- Sr4Au3Bi in I4/mmm, #139, neutral Bi on the Sr site, periodic cell with 32 atoms: r²SCAN (remark: doubtful: the result may have an error that comes from the set-up or the analysis) average outward relaxation of the first-neighbor shell around the defect 0.031 Å
- TaPd6Bi in P4/mmm, #123, neutral Pd on the Bi site, periodic cell with 32 atoms: r²SCAN average outward relaxation of the first-neighbor shell around the defect -0.049 Å, maximum host-atom displacement 0.062 Å
- ScHfAl4 in F-43m, neutral Sc-on-Al antisite, 48-atom cell: r²SCAN average outward relaxation of the first-neighbor shell around the defect 0.036 Å, maximum host-atom displacement 0.043 Å
- K2ThSnSe4 in P2/m, #10, neutral Th-site vacancy, periodic cell with 32 atoms: r²SCAN average outward relaxation of the first-neighbor shell around the defect 0.275 Å, maximum host-atom displacement 0.582 Å
- Zr2PtGa2 in P4/mbm, neutral Zr-on-Ga antisite, 30-atom cell: r²SCAN average outward relaxation of the first-neighbor shell around the defect 0.067 Å, maximum host-atom displacement 0.260 Å
- VNi2Si3 in R3m, #160, neutral Ni-site vacancy (next to 5 Si and 3 V), periodic cell with 24 atoms: r²SCAN average outward relaxation of the first-neighbor shell around the defect -0.135 Å, maximum host-atom displacement 0.289 Å
- Ba2TiTaO6 in Fm-3m, #225, neutral Ta on the Ti site, periodic cell with 40 atoms: r²SCAN average outward relaxation of the first-neighbor shell around the defect -0.015 Å, maximum host-atom displacement 0.042 Å
- lead titanium oxide in P21/m, #11, neutral O-site vacancy (1-fold site), periodic cell with 30 atoms: HSE average outward relaxation of the first-neighbor shell around the defect 0.031 Å, maximum host-atom displacement 0.304 Å